Computed values

At the r2SCAN+rVV10 level, Ag5NpCl12 in P-1 shows an energy above hull (E_hull) of 24 meV per atom, an energy of cohesion of 3.07 eV/atom and a theoretical density of 4.50 g/cm³.